DFT results

Ca2Pd3ZnSn4 (space group P-4m2, No. 115) by DFT (r2SCAN) => energy of formation -0.61 eV/atom
BaPd2Al3 (space group Cmcm, No. 63) by DFT (r2SCAN) => energy of formation -0.74 eV/atom
Ca3Cu4Sn4 (space group Immm, No. 71) by DFT (r2SCAN) => energy of formation -0.39 eV/atom
Na3Ba3BiAs2 (space group P-62m, No. 189) by r²SCAN+rVV10 => energy of formation -1.04 eV/atom